Calculated properties

Within r2SCAN+rVV10//rev-vdW-DF2, the decomposition of surface-bound CH₃C(CH₂)N to surface-bound CH₃C(CH)N and hydrogen adatom on Ni(111) (remark: the same calculation in rev-vdW-DF2 missed its lab check) is found to have a barrier height from the adsorbed reactant to the transition state of 0.46 eV.
Within RPBE//rev-vdW-DF2, I atom transfer from adsorbed SiCl₂I₂ to the Si-terminated NbSi₂(10-12) surface, leaving SiCl₂I* (remark: the saddle is mainly another motion than the bond's breaking; the reactant is unbound in this method, so this means little) is found to have a barrier height from the adsorbed reactant to the transition state of 0.25 eV.
Within rev-vdW-DF2, the decomposition of surface-bound CHOH to surface-bound COH and hydrogen adatom on Cu(111) (remark: this method missed its lab check) is found to have a barrier height from the adsorbed reactant to the transition state of 0.78 eV.
ligand dissociation Rh(CF₃C(O)CC(CF₃)O)(CO)₂* → Rh(CO)₂* + CF₃C(O)CC(CF₃)O* on the (111) facet of Rh was studied in RPBE//rev-vdW-DF2 (remark: the barrier may be far too high, as the path may not begin at the reactant's lowest pose), where its barrier height from the adsorbed reactant to the transition state equals 0.39 eV.
scission of surface-bound Mo(PF₃)₃ into surface-bound Mo(PF₃)₂ and PF₃ on Mo(110) was studied in rev-vdW-DF2 (remark: this method missed its lab check; the saddle is mainly another motion than the bond's breaking), where its barrier height from the adsorbed reactant to the transition state equals 0.37 eV.
Within RPBE//rev-vdW-DF2, the reaction SiCl3CH3* → SiCl2CH3* + Cl* on Co/Si-terminated CoSi(100) (remark: an adsorbed state has a lower form, perhaps behind a barrier; DFT didn't follow the whole path; the reactant is unbound in this method, so this means little) is found to have a barrier height from the adsorbed reactant to the transition state of 0.59 eV.
Within RPBE//rev-vdW-DF2, the reaction CH2NH* → CH2* + NH* on W(110) is found to have a barrier height from the adsorbed reactant to the transition state of 0.69 eV and a saddle-point energy with respect to the gaseous reactant of -1.26 eV.
the reaction SiClOCH3* → SiOCH3* + Cl* on Si-terminated TaSi2(10-12) was studied in RPBE//rev-vdW-DF2, where its barrier height from the adsorbed reactant to the transition state equals 0.13 eV.
Within rev-vdW-DF2, the reaction CCCCC* → CCC* + C2* on Al-terminated Al3Ta(110) (remark: this method missed its lab check) is found to have a barrier height from the adsorbed reactant to the transition state of 0.94 eV.
Within RPBE//rev-vdW-DF2, the reaction Ru(tmm)(CO)2* → Ru(CO)2* + tmm* on Ru/Si-terminated CsCl-type RuSi(110) (tmm: trimethylenemethane) (remark: close to its periodic image, so may depend on the cell's size) is found to have a barrier height from the adsorbed reactant to the transition state of 1.15 eV.
Within rev-vdW-DF2, the fragmentation of adsorbed Ni(PF₃)₄ into Ni(PF₃)₃ and PF₃ adspecies on Si-terminated NiSi₂(111) (remark: this method missed its lab check; only an estimate, as no saddle converged) is found to have a barrier height from the adsorbed reactant to the transition state of 1.30 eV and a saddle-point energy with respect to the gaseous reactant of 0.81 eV.
the reaction W(cyclo[CCHCHCHCHCH])(C6H6)* → W(C6H6)* + cyclo[CCHCHCHCHCH]* on Si-terminated tetragonal WSi2(112) was studied in rev-vdW-DF2 (remark: this method missed its lab check), where its barrier height from the adsorbed reactant to the transition state equals 0.21 eV.